NbCrCo in Amm2, No. 38, Nb_{Co}^0 center (next to 4 Co, 2 Cr and 6 Nb), 36-atom cell by r2SCAN → average displacement of first-nearest-neighbor atoms away from the defect site 0.077 Å, maximum displacement of a host atom from its unrelaxed position 0.119 Å
MgPd5Al4 in P4/mmm, No. 123, (110) face, 8.6 Å film by r2SCAN → WF 4.63 eV
MgSn2O5 in Cmc21, No. 36, Cl_{O} center (site 5 of 5), 10% Cl by LDA → calculated widest band gap in the vicinity of the Fermi level 0.843 eV, calculated energy gap between occupied and unoccupied states 0.000 eV
Rb2ReBr6 in Fm-3m, No. 225, V_{Re}^0 center, 36-atom cell by HSE06+SOC (remark: not the ground state; doubtful: the moment doesn't fit the electron count, so bands are partly filled on this k-mesh) → calculated widest band gap in the vicinity of the Fermi level 1.410 eV, total magnetization of the cell 11.51 μ_B, maximum local spin moment 2.489 μ_B, highest atom-resolved orbital moment m_L in absolute value 0.215 μ_B